compound; space group; theory; result
YNi4As2; P42/mnm; DFT-r2SCAN; "field gradient Vzz (Y) -2.74 ×10²¹ V/m²; field gradient's asymmetry (Y) 0.27; field gradient Vzz (Ni) -1.62 ×10²¹ V/m²; field gradient's asymmetry (Ni) 0.01; quadrupole coupling size (Ni) 6.36 MHz; highest NQR line (Ni) 3.18 MHz"
Ca5 Cu2 N4; P4/ncc, #130; DFT-r2SCAN; "field gradient Vzz (Cu) -13.1 ×10²¹ V/m²; field gradient's asymmetry (Cu) 0.14; quadrupole coupling size (Cu) 69.5 MHz; highest NQR line (Cu) 34.9 MHz; field gradient Vzz (N) -2.69 ×10²¹ V/m²; field gradient's asymmetry (N) 0.47"
Ag1 Br1 Cl2 Li2; Cmc2₁, #36; DFT-r2SCAN; "field gradient Vzz (Br) -6.77 ×10²¹ V/m²; field gradient's asymmetry (Br) 0.49; quadrupole coupling size (Br) 50.5 MHz; highest NQR line (Br) 26.2 MHz; field gradient Vzz (Cl) 3.37 ×10²¹ V/m²; field gradient's asymmetry (Cl) 0.00"
BaZn3As3; Pm-3n; DFT-r2SCAN; "field gradient Vzz (Ba) 0.00 ×10²¹ V/m²; field gradient Vzz (Zn) -3.07 ×10²¹ V/m²; field gradient's asymmetry (Zn) 0.00; quadrupole coupling size (Zn) 9.06 MHz; highest NQR line (Zn) 2.72 MHz; field gradient Vzz (As) 10.5 ×10²¹ V/m²"
BaAgAuIn; R3m; DFT-r2SCAN; "field gradient Vzz (In) 11.3 ×10²¹ V/m²; field gradient's asymmetry (In) 0.00; quadrupole coupling size (In) 210 MHz; highest NQR line (In) 35.0 MHz"
zinc manganese oxide (ZnMn₂O₄); I4₁/amd, #141; r²SCAN+U; "field gradient Vzz (Zn) -1.15 ×10²¹ V/m²; field gradient's asymmetry (Zn) 0.30; quadrupole coupling size (Zn) 3.41 MHz; highest NQR line (Zn) 1.00 MHz; field gradient Vzz (Mn) 1.71 ×10²¹ V/m²; field gradient's asymmetry (Mn) 0.34"
Ca1 In1 S4 Yb1; Pnma, #62; r²SCAN+rVV10; "field gradient Vzz (Ca) 0.21 ×10²¹ V/m²; field gradient's asymmetry (Ca) 0.89; quadrupole coupling size (Ca) 0.204 MHz; highest NQR line (Ca) 0.040 MHz; field gradient Vzz (In) 6.02 ×10²¹ V/m²; field gradient's asymmetry (In) 0.83"
Cs2Pd2Au; R-3m; r²SCAN+rVV10; "field gradient Vzz (Cs) -5.47 ×10²¹ V/m²; field gradient's asymmetry (Cs) 0.00; quadrupole coupling size (Cs) 0.454 MHz; highest NQR line (Cs) 0.097 MHz; field gradient Vzz (Pd) 7.60 ×10²¹ V/m²; field gradient's asymmetry (Pd) 0.00"
Sr2TmTaO6; P21/c; DFT-r2SCAN; "field gradient Vzz (Sr) -4.52 ×10²¹ V/m²; field gradient's asymmetry (Sr) 0.42; quadrupole coupling size (Sr) 33.3 MHz; highest NQR line (Sr) 5.48 MHz; field gradient Vzz (Ta) 2.98 ×10²¹ V/m²; field gradient's asymmetry (Ta) 0.68"
Ca2 Rh1 Si1; R3m, #160; r²SCAN+rVV10; "field gradient Vzz (Rh) 5.77 ×10²¹ V/m²; field gradient's asymmetry (Rh) 0.00; field gradient Vzz (Si) 5.06 ×10²¹ V/m²; field gradient's asymmetry (Si) 0.00"
B3 Ir1 V1; Cmcm, #63; DFT-r2SCAN; "field gradient Vzz (V) 1.60 ×10²¹ V/m²; field gradient's asymmetry (V) 0.23; quadrupole coupling size (V) 2.02 MHz; highest NQR line (V) 0.430 MHz"
Ba2 Cu1 P3 Zn2; P6₃/mmc, #194; DFT-r2SCAN; "field gradient Vzz (Ba) -8.95 ×10²¹ V/m²; field gradient's asymmetry (Ba) 0.00; quadrupole coupling size (Ba) 51.0 MHz; highest NQR line (Ba) 25.5 MHz; field gradient Vzz (Cu) 13.1 ×10²¹ V/m²; field gradient's asymmetry (Cu) 0.00"